## hexagonal N2 Ni1 W1 [P6_3/mmc]
r²SCAN results
remark: with spin-orbit coupling
energy above competing phases: 31 meV/atom

## BeSnN2 [Pna21]
r2SCAN+rVV10 results
density: 5.95 g/cm³
cohesive energy: 4.76 eV/atom

## orthorhombic B1 Co1 Ni1(101) surface [Fmmm]
r²SCAN results
surface energy: 2.65 J/m²

## triclinic Bi6 O12 Ru1(1-10) surface [P-1]
r²SCAN results
ionization potential: 4.53 eV

## orthorhombic Hf1 P1 Zn1 [Pnma]
r2SCAN+rVV10 results
net moment: 0.00 μB per atom

## tetragonal Mg1 O4 Ru1 [I4_1md]
r²SCAN results
remark: the magnetic order is undecided
net moment: 0.33 μB per atom

## tetragonal Mn4 N3 [P4/mmm]
r²SCAN results
largest atomic moment: 3.38 μB
magnetisation: 0.09 T
size of the spin polarisation at Fermi level: 26 %
lead of parallel spins over the best other order: -211 meV per magnetic atom

## triclinic Nd1 Ni2 O6 Sb1 [P-1]
r2SCAN+U+rVV10 results
remark: 4f moments left out
net moment: 0.00 μB per atom

## GeTeSe [Pbcn]
r2SCAN+rVV10 results
density: 5.03 g/cm³
energy above competing phases: 17 meV/atom
cohesive energy: 3.25 eV/atom
expt.: GeTeSe (α): density = 5.6 g/cm³

## FePdSnGeS4 [P1]
r2SCAN+rVV10 results
largest atomic moment: 3.12 μB
magnetisation: 0.00 T
lead of parallel spins over the best other order: -20 meV per magnetic atom

## tetragonal Ca2 Cu4 Fe1 Li1 O8 [P-4m2]
r2SCAN+U results
net moment: 0.00 μB per atom

## cubic Al2 Fe2 Si3 [Im-3m]
r²SCAN results
density: 4.56 g/cm³
energy above competing phases: 301 meV/atom
cohesive energy: 4.32 eV/atom
states at Fermi level: 0.37 per eV per atom

## triclinic Ga2 Ta1 Te5 [P-1]
r2SCAN+rVV10 results
volume: 30.7 Å³ per atom

## orthorhombic N1 Nb1 Zn1 [Amm2]
r²SCAN results
volume: 12.3 Å³ per atom

## HfRu2Te6 [Pnnm]
r2SCAN+rVV10 results
density: 8.45 g/cm³
energy above competing phases: 173 meV/atom
cohesive energy: 4.33 eV/atom
states at Fermi level: 0.44 per eV per atom

## tetragonal Ag1 Cr1 In8 [P4/nmm]
r²SCAN results
net moment: 0.00 μB per atom

## YVNi [P-4m2]
r²SCAN results
energy of formation: -0.04 eV per atom

## orthorhombic Bi1 Ga3 O6 [Pbcm]
r2SCAN+rVV10 results
density: 7.90 g/cm³
energy above competing phases: 23 meV/atom
cohesive energy: 4.81 eV/atom

## Al2Mo2O7 [P-1]
HSE results
calculated least direct gap: 1.49 eV

## orthorhombic Mg1 Mn2 Mo1 O6 [Ibca]
r2SCAN+U results
volume: 11.0 Å³ per atom

## CaMgMnN2 [P-3m1]
HSE results
calculated band gap: 1.48 eV

## monoclinic Ga1 O4 Ru1 [P2_1/c]
r²SCAN results
density: 6.29 g/cm³
energy above competing phases: 5 meV/atom
cohesive energy: 4.88 eV/atom

## tetragonal Cu1 O1 [P4_2/m]
r2SCAN+U results
density: 6.58 g/cm³
energy above competing phases: 48 meV/atom
expt.: Cu1 O1 (monoclinic, C2/c): density = 6.4 g/cm³ (298 K)

## orthorhombic As1 P1 Zr1 [Pnma]
r2SCAN+rVV10 results
volume: 17.8 Å³ per atom